Simulation summary

Ca2LaYGa4SiGe3 [Cm] / DFT-LDA (remark: doubtful: it includes the strain energy of another functional's geometry) / energy of mixing from Ca2LaYGa4Si4 and Ca2LaYGa4Ge4 in the C2/m structure 1.342 meV/atom